Task: estimate the optB88-vdW//r2SCAN+rVV10 result for the reaction N-H* + Hf(MeCp)2Me(OMe) → N-Hf(MeCp)2Me* + MeOH (Hf(MeCp)2Me(OMe) = methoxo(methyl)bis(methylcyclopentadienyl)hafnium) on Si(100)-(2×1), with one NH2 and one H on each dimer, and every NH2 on the same side of the row (1.18 nm² cell) (remark: not checked against measurements).
Answer: energy of the adsorbed products relative to the separated reactants -0.29 eV, ΔE_rxn (separated reactants → separated products) 0.23 eV, net reaction energy with reactants and products at infinite separation and the surface annealed 0.00 eV and product desorption energy 0.52 eV

Task: estimate the transition-state theory on rev-vdW-DF2//r2SCAN+rVV10 result for H2O adsorbed on a full inhibitor layer of butylphosphonic acid (bound by BuPO3H2 + OH* → PC4H10O3* + H2O; 5.4 per nm²) on amorphous Al2O3 with 7.2 OH per 100 Å² of surface (lateral cell area 1.11 nm², under 10 Pa of gas) (remark: r2SCAN+rVV10 missed its lab check on layers' densities and losses; one patch of a glass that a learned potential made; the reference surface relaxed to a lower form; the slab has a lower form).
Answer: common logarithm of the fraction of sites occupied by the intact molecule at equilibrium at 250 °C, disregarding reactions -9.3

Task: estimate the transition-state theory on optB88-vdW//r2SCAN+rVV10 result for the reaction Hf(NO3)4 → Hf(NO3)3* + NO3* at a full inhibitor layer of aniline (bound by aniline + OH* → C6H6N* + H2O; 4.2 per nm²), less one molecule per cell, on amorphous HfO2 with 6.7 OH per 100 Å² of surface (lateral cell area 1.19 nm², under 10 Pa of gas) (remark: not checked against measurements; from a constrained structure, not a true saddle; one patch of a glass that a learned potential made; the product can fall back, so it assumes a further step that takes 1 s; with estimated vibrations).
Answer: log10 of the site-normalized net reaction rate in s⁻¹ at 150 °C, with competing channels neglected -8.7, log10 of the site-normalized net reaction rate in s⁻¹ at 250 °C, with competing channels neglected -10.1 and log10 of the site-normalized net reaction rate in s⁻¹ at 350 °C, with competing channels neglected -11.0

Q: What does transition-state theory on optB88-vdW//r2SCAN+rVV10 give for the reaction Mn(EtCp)2 → Mn(EtCp)* + EtCp* (Mn(EtCp)2 = bis(ethylcyclopentadienyl)manganese) on clean TiN(100) surface (lateral cell area 1.16 nm², under 10 Pa of gas) (remark: r2SCAN+rVV10 missed its lab check on sticking probabilities; a higher saddle may lie on the way; a lower path may exist; a structure isn't fully relaxed; crowded by its periodic images; the adsorbed molecule has a nearly broken bond)?
A: The log10(k/s⁻¹) from the adsorbed state at 250 °C is 13.0.

Task: estimate the transition-state theory on optB88-vdW//r2SCAN+rVV10 result for the reaction O-H* + HfCl4 → O-HfCl3* + HCl at a full inhibitor layer of (tert-butyl)(dimethylamino)dimethylsilane (bound by SiMe2(tBu)(NMe2) + H* → SiC6H15* + C2H7N; 2.1 per nm²), less one molecule per cell, on amorphous SiO2 with 4.1 OH per 100 Å² of surface (lateral cell area 1.45 nm², under 10 Pa of gas) (remark: not checked against measurements; one patch of a glass that a learned potential made; the slab has a lower form; with estimated vibrations).
Answer: Arrhenius activation energy referenced to the adsorbed state at 250 °C 0.54 eV, log10(k/s⁻¹) from the adsorbed state at 250 °C 7.9, log10 kr (reverse reaction, kr in s⁻¹) at 250 °C 11.3 and base-10 logarithm of the reactive sticking coefficient, 250 °C 0.0

Task: estimate the transition-state theory on r2SCAN+rVV10 result for MoF6 adsorbed on a full inhibitor layer of pyridine (bound by pyridine → C5H4N* + ½ H2; 4.6 per nm²), less one molecule per cell, on pristine Mo(110) (A = 1.54 nm² per cell) (remark: not checked against measurements; the inhibitors move aside, over an unknown barrier; with estimated vibrations).
Answer: Arrhenius activation energy Ea,des for desorption of the intact molecule, T = 400 °C 2.98 eV, log10 of the attempt frequency for molecular desorption in s⁻¹ at 400 °C 16.2, log10 of the rate coefficient for molecular desorption in s⁻¹ at 250 °C -12.5, log10 of the rate coefficient for molecular desorption in s⁻¹ at 400 °C -6.1 and log10 of the rate coefficient for molecular desorption in s⁻¹ at 550 °C -2.0

Task: estimate the transition-state theory on r2SCAN+rVV10 result for the reaction MoO2Cl2 → MoO2Cl* + Cl* at a full inhibitor layer of butanethiol (bound by BuSH → C4H9S* + ½ H2; 6.1 per nm²), less one molecule per cell, on bare W(110) (1.48 nm² cell, gas at 10 Pa) (remark: not checked against measurements; from a constrained structure, not a true saddle; the adsorbed precursor is ionized, so this holds only at about one per cell; the inhibitors move aside, over an unknown barrier; the reference layer relaxed to a lower form; the top may be a constrained point on the way into the layer; with estimated vibrations).
Answer: log10 of the site-normalized net reaction rate in s⁻¹ at 250 °C, with competing channels neglected 4.2, log10 of the site-normalized net reaction rate in s⁻¹ at 400 °C, with competing channels neglected 4.1 and log10 of the site-normalized net reaction rate in s⁻¹ at 550 °C, with competing channels neglected 3.8

Task: estimate the transition-state theory on optB88-vdW//r2SCAN+rVV10 result for the reaction MoCl5 → MoCl4* + Cl* at a full inhibitor layer of aniline (bound by aniline → C6H6N* + ½ H2; 3.9 per nm²) on pristine Cu(100) (lateral cell area 1.01 nm², under 10 Pa of gas) (remark: not checked against measurements; from a constrained structure, not a true saddle; the adsorbed precursor is ionized, so this holds only at about one per cell; the inhibitors move aside, over an unknown barrier; the top may be a constrained point on the way into the layer; with estimated vibrations).
Answer: Arrhenius activation energy referenced to the adsorbed state at 400 °C 1.56 eV, log10(k/s⁻¹) from the adsorbed state at 400 °C 1.2 and log10(forward TOF / s⁻¹) at 400 °C, without the back reaction -3.3

Task: estimate the transition-state theory on optB88-vdW//r2SCAN+rVV10 result for the reaction Ru(EtCp)2 → C14H17Ru* + H* (by C-H scission; Ru(EtCp)2 = bis(ethylcyclopentadienyl)ruthenium) on bare Ru(10-10) (0.92 nm² cell, gas at 10 Pa) (remark: r2SCAN+rVV10 missed its lab check on sticking probabilities; crowded by its periodic images; its electronic state is in doubt; r2SCAN+rVV10's magnetism here may be an artefact).
Answer: log10 kr (reverse reaction, kr in s⁻¹) at 250 °C 7.0 and base-10 logarithm of the reactive sticking coefficient, 250 °C 0.0

Q: What does transition-state theory on rev-vdW-DF2//r2SCAN+rVV10 give for the reaction O-H* + MoO2(acac)2 → O-MoO2(acac)* + Hacac (MoO2(acac)2 = bis(acetylacetonato)dioxomolybdenum) on hydroxylated monoclinic ZrO2 (-111) surface with a bridging OH density of 4.5 nm⁻² (lateral cell area 1.33 nm², under 10 Pa of gas) (remark: this method missed its lab check on sticking probabilities; includes a rearrangement of the surface; with estimated vibrations)?
A: The log10 of the site-normalized net reaction rate in s⁻¹ at 150 °C, with competing channels neglected is 4.1, the log10 of the site-normalized net reaction rate in s⁻¹ at 250 °C, with competing channels neglected is 4.0, the log10 of the site-normalized net reaction rate in s⁻¹ at 350 °C, with competing channels neglected is 3.5 and the log10 of the site-normalized net reaction rate in s⁻¹ at 450 °C, with competing channels neglected is 2.7.

Task: estimate the transition-state theory on rev-vdW-DF2//r2SCAN+rVV10 result for the reaction O-H* + Ru(tmm)(CO)3 → O-Ru(CO)3(tmm·H)* (Ru(tmm)(CO)3 = tricarbonyl(trimethylenemethane)ruthenium) at a full inhibitor layer of bis(dimethylamino)dimethylsilane (bound by SiMe2(NMe2)2 + H* → SiC4H12N* + C2H7N; 2.0 per nm²), less one molecule per cell, on native oxide of molybdenum, modeled as amorphous MoO3 with 4.1 OH per nm² (lateral cell area 1.46 nm², under 10 Pa of gas) (remark: not checked against measurements; an unconfirmed saddle; one patch of a glass that a learned potential made; with estimated vibrations).
Answer: log10 of the site-normalized net reaction rate in s⁻¹ at 150 °C, with competing channels neglected -8.6, log10 of the site-normalized net reaction rate in s⁻¹ at 250 °C, with competing channels neglected -7.2 and log10 of the site-normalized net reaction rate in s⁻¹ at 350 °C, with competing channels neglected -6.3

Task: estimate the transition-state theory on rev-vdW-DF2//r2SCAN+rVV10 result for the reaction C4H10O3P* + H2 → BuPO3H2 + H* at a full inhibitor layer of butylphosphonic acid (bound by BuPO3H2 → PC4H10O3* + H*; 3.8 per nm²) on bare C54-TiSi2(001) (1.57 nm² cell, gas at 10 Pa) (remark: r2SCAN+rVV10 missed its lab check on layers' densities and losses; a higher saddle may lie on the way; may be too slow, as its settled product isn't used; the loss may only thin the layer; the slab has a lower form).
Answer: log10 of the site-normalized net reaction rate in s⁻¹ at 150 °C, with competing channels neglected -31.8, log10 of the site-normalized net reaction rate in s⁻¹ at 250 °C, with competing channels neglected -23.7, log10 of the site-normalized net reaction rate in s⁻¹ at 350 °C, with competing channels neglected -18.2 and log10 of the site-normalized net reaction rate in s⁻¹ at 450 °C, with competing channels neglected -14.2

Q: What does transition-state theory on HSE06-D3(BJ)//r2SCAN+rVV10 give for the reaction Ru(acac)(CO)2* + H2 → RuH(CO)2* + Hacac on amorphous WO3 with 4.1 OH per nm² (a model of tungsten's native oxide), carrying the product of O-H* + Ru(acac)2(CO)2 → O-Ru(acac)(CO)2* + Hacac (lateral cell area 1.46 nm², under 10 Pa of gas) (remark: not checked against measurements; a lower path may exist; one patch of a glass that a learned potential made; the precursor's own reaction is doubtful)?
A: The Arrhenius activation energy referenced to the adsorbed state at 250 °C is 1.35 eV, the log10(k/s⁻¹) from the adsorbed state at 250 °C is -2.3, the log10 kr (reverse reaction, kr in s⁻¹) at 250 °C is 0.6 and the base-10 logarithm of the reactive sticking coefficient, 250 °C is -14.8.

Task: estimate the rev-vdW-DF2//r2SCAN+rVV10 result for the reaction Hf(NMe2)4 → C8H23HfN4* + H* (by C-H scission; Hf(NMe2)4 = tetrakis(dimethylamido)hafnium) on unpassivated (010)-oriented NiSi (Pnma axes, with b the smallest lattice constant) (A = 1.13 nm² per cell) (remark: r2SCAN+rVV10 missed its lab check on barriers; crowded by its periodic images; the slab has a lower form).
Answer: activation barrier from the adsorbed state 1.32 eV and apparent activation energy relative to the separated reactants -1.72 eV

Task: estimate the transition-state theory on r2SCAN+rVV10 result for bis(ethylcyclopentadienyl)ruthenium adsorbed on (0001) surface of β-Si3N4 bearing 6.0 chlorine atoms and 6.0 NH groups per square nanometer (A = 1.50 nm² per cell) (remark: not checked against measurements).
Answer: Arrhenius activation energy Ea,des for desorption of the intact molecule, T = 250 °C 0.45 eV, log10 of the attempt frequency for molecular desorption in s⁻¹ at 250 °C 17.1, log10 of the rate coefficient for molecular desorption in s⁻¹ at 150 °C 11.7 and log10 of the rate coefficient for molecular desorption in s⁻¹ at 250 °C 12.7

Task: estimate the transition-state theory on optB88-vdW//r2SCAN+rVV10 result for the reaction Ru(acac)3 → Ru(acac)2* + acac* (Ru(acac)3 = tris(acetylacetonato)ruthenium) on pristine Co(0001) (lateral cell area 1.47 nm², under 10 Pa of gas) (remark: r2SCAN+rVV10 missed its lab check on sticking probabilities; from a constrained structure, not a true saddle; with estimated vibrations).
Answer: log10 kr (reverse reaction, kr in s⁻¹) at 250 °C 4.0

Q: What does transition-state theory on rev-vdW-DF2//r2SCAN+rVV10 give for the reaction Ru(EtCp)2 → C14H17Ru* + H* (by C-H scission; Ru(EtCp)2 = bis(ethylcyclopentadienyl)ruthenium) on pristine Rh(111) (lateral cell area 0.99 nm², under 10 Pa of gas) (remark: this method missed its lab check on sticking probabilities; a higher saddle may lie on the way; assumes that the H is carried off; crowded by its periodic images; its electronic state is in doubt; r2SCAN+rVV10's magnetism here may be an artefact; the adsorbed molecule has a nearly broken bond; with estimated vibrations)?
A: The log10 of the site-normalized net reaction rate in s⁻¹ at 150 °C, with competing channels neglected is 3.9, the log10 of the site-normalized net reaction rate in s⁻¹ at 250 °C, with competing channels neglected is 4.1, the log10 of the site-normalized net reaction rate in s⁻¹ at 350 °C, with competing channels neglected is 4.1 and the log10 of the site-normalized net reaction rate in s⁻¹ at 450 °C, with competing channels neglected is 4.1.

Task: estimate the transition-state theory on rev-vdW-DF2//r2SCAN+rVV10 result for the reaction Ru(tmm)(CO)3 → C7H5O3Ru* + H* (by C-H scission, and then H2O leaves to the gas; Ru(tmm)(CO)3 = tricarbonyl(trimethylenemethane)ruthenium) at a full inhibitor layer of 3-hexyne (bound by hexyne + H* → C6H11*; 2.8 per nm²), less one molecule per cell, on (0001) surface of wurtzite CoO bearing 5.7 bridging OH groups per square nanometre, representing cobalt native oxide (lateral cell area 1.40 nm², under 10 Pa of gas) (remark: not checked against measurements; from a constrained structure, not a true saddle; the highest top is that of the by-product's leaving; the true top may be higher; this method nearly closes the oxide's gap; with estimated vibrations).
Answer: log10 of the site-normalized net reaction rate in s⁻¹ at 150 °C, with competing channels neglected -15.8, log10 of the site-normalized net reaction rate in s⁻¹ at 250 °C, with competing channels neglected -12.9 and log10 of the site-normalized net reaction rate in s⁻¹ at 350 °C, with competing channels neglected -11.0

Q: What does transition-state theory on rev-vdW-DF2//r2SCAN+rVV10 give for the reaction MoCl5 → MoCl4* + Cl* at a full inhibitor layer of acetylacetone (enol) (bound by Hacac + OH* → C5H7O2* + H2O; 3.1 per nm²), less one molecule per cell, on amorphous Ta2O5 with 4.7 OH per 100 Å² of surface (lateral cell area 1.27 nm², under 10 Pa of gas) (remark: not checked against measurements; a product has no bond to the surface, and might desorb; from a constrained structure, not a true saddle; one patch of a glass that a learned potential made; other bonds change too; the product can fall back, so it assumes a further step that takes 1 s; the reference layer relaxed to a lower form; the slab has a lower form; with estimated vibrations)?
A: The log10 of the site-normalized net reaction rate in s⁻¹ at 400 °C, with competing channels neglected is -0.5 and the log10 of the site-normalized net reaction rate in s⁻¹ at 550 °C, with competing channels neglected is -2.8.